Compound	Space group	System	Functional	Remark	Result
HfO2	No. 29	aluminum replacing hafnium complexed with nitrogen replacing oxygen, charge +3, spin 1/2, on the O site with 3 Hf at a mean 2.10 Å, about C1 symmetry, nucleus: O with 1 Al at 1.89 Å and 3 Hf at 2.15 to 2.26 Å, 2.59 Å from the atom with the most spin	r²SCAN on HSE06 geometries	the electron may be partly the host's own; in a test radical the isotropic part was over 25% off the all-electron value	isotropic part of the ¹⁷O hyperfine tensor -1.20 MHz; ¹⁷O anisotropic hfi parameter (A∥ − a)/2 -2.31 MHz
corundum (Al2O3)	-	nitrogen replacing oxygen complexed with copper in an interstitial position, charge +2, spin 1, about C1 symmetry, nucleus: O with 4 Al at 1.90 to 2.08 Å and 1 Cu at 2.01 Å, 2.01 Å from the atom with the most spin	r²SCAN on HSE06 geometries	in a test radical the isotropic part was over 25% off the all-electron value	isotropic part of the ¹⁷O hyperfine tensor -10.2 MHz; ¹⁷O anisotropic hfi parameter (A∥ − a)/2 -5.39 MHz
baddeleyite (ZrO2)	-	palladium replacing zirconium, charge -3, spin 1/2, about C1 symmetry, nucleus: O with 4 Zr at 2.10 to 2.31 Å, 4.59 Å from the atom with the most spin	HSE	-	isotropic part of the ¹⁷O hyperfine tensor -2.87 MHz; ¹⁷O anisotropic hfi parameter (A∥ − a)/2 -0.77 MHz; eQV_zz/h at the ¹⁷O nucleus -0.76 MHz; EFG asymmetry parameter η 0.18; spin density integrated over the atom's Voronoi cell 0.005 electrons; l = 1 component of the spin population in the atom's PAW sphere 0.003 electrons
HfZrO4	Pc	Al on Zr's site next to N on O's site, polar orthorhombic phase, Hf and Zr in alternate (001) planes, charge -1, spin 1/2, on the O site with 1 Hf and 2 Zr at a mean 2.11 Å, about C1 symmetry, nucleus: O with 2 Hf at 2.05 to 2.12 Å and 1 Zr at 2.16 Å, 2.88 Å from the atom with the most spin	PBEsol on HSE06 geometries	-	isotropic part of the ¹⁷O hyperfine tensor -6.90 MHz; ¹⁷O anisotropic hfi parameter (A∥ − a)/2 -3.87 MHz; eQV_zz/h at the ¹⁷O nucleus 1.62 MHz; spin density integrated over the atom's Voronoi cell 0.023 electrons